Computed values

| formula | symmetry | case | experiment | method | remark | result |
|---|---|---|---|---|---|---|
| GaAlN₂ | Cm | biaxially strained by +1.5% in the (100) plane | - | LDA | - | hole effective mass (harmonic mean over directions) 0.534 m_e |
| Li2Bi2ZrO4Se2 | I4/mmm | - | - | rev-vdW-DF2 | doubtful | hole effective mass (harmonic mean over directions) 0.704 m_e |
| C7H8N4Se | P21 | - | - | r2SCAN+D3(BJ) | doubtful: two programs disagree under rVV10 | hole effective mass (harmonic mean over directions) 3.349 m_e |
| PbHfS3 | Pm-3m | - | - | MS2 | doubtful | hole effective mass (harmonic mean over directions) 0.775 m_e |
| C₆H₂I₄ | P2₁/c | - | - | r2SCAN+D3(BJ) | - | hole effective mass (harmonic mean over directions) 1.259 m_e |
| SnBrI | Pnma | +1% biaxial strain in the (001) plane | - | r2SCAN+rVV10 | - | hole effective mass (harmonic mean over directions) 0.590 m_e; E(ε) − E(0) 0.578 meV per atom; half-trace of the in-plane stress tensor (compression negative) 0.272 GPa |
| Pb2CdCl6 | P-31m | - | - | r2SCAN+rVV10 | - | hole effective mass (harmonic mean over directions) 1.001 m_e |
| Bi2Se3 | R-3 | - | Bi2Se3 (R-3m): hole mass = 0.25 m_e (cyclotron mass, B perpendicular to c) | r2SCAN | doubtful | hole effective mass (harmonic mean over directions) 0.234 m_e |
| BaMnSb2O8 | C2/m | - | - | PBEsol | doubtful | hole effective mass (harmonic mean over directions) 2.297 m_e |
| C₄H₁₆B₅NO₁₁ | P1 | +1.5% equibiaxial strain in (001), other strain components zero | - | rVV10 | doubtful: the cell isn't fully relaxed | hole effective mass (harmonic mean over directions) 9.094 m_e; E(ε) − E(0) 0.656 meV per atom; half-trace of the in-plane stress tensor (compression negative) 0.672 GPa |
| Ga₄AlAsP₄ | Imm2 | - | - | r2SCAN | - | hole effective mass (harmonic mean over directions) 0.255 m_e |
| C₃NH₅Br | - | two-dimensional crystal | - | SCAN | doubtful | hole effective mass (harmonic mean over directions) 4.725 m_e |
| HfSnO₄ | P4/nmm | - | - | r2SCAN | - | hole effective mass (harmonic mean over directions) 0.941 m_e |
| GeHfO₃ | Pm3̄m | - | - | HSE06 | doubtful | hole effective mass (harmonic mean over directions) 1.509 m_e |
| Si₂C₃ | C2/m | ε_[100] = +2%, uniaxial | - | TASK | - | hole effective mass (harmonic mean over directions) 0.391 m_e |
| spinel ZnGa2O4 | Fd-3m | +0.5% biaxial strain in the (001) plane | - | PBEsol | doubtful | hole effective mass (harmonic mean over directions) 1.622 m_e |